Simulation summary

LAK ΔSCF on r²SCAN geometries run on InGaZnO₄ (amorphous, low density, 5.24 g/cm³), O atom (of those within 4 Å) whose 1s level changes most at an O vacancy holding two H (charge 0) (remark: not checked against measurements; a learned potential made the glass; some sites include a lasting rearrangement of the glass) finished: average O 1s chemical shift from the mean oxygen binding energy in the defect-free film (8 sites) = 0.07 eV, XPS binding-energy shift of O 1s from the oxygen average in the defect-free film (lowest value among 8 sites) = -0.90 eV, highest of 8 site-resolved oxygen 1s binding-energy shifts, with the oxygen mean in the defect-free film taken as zero = 0.85 eV, 1σ width of the O 1s core-level shift (CLS) distribution for 8 sites = 0.54 eV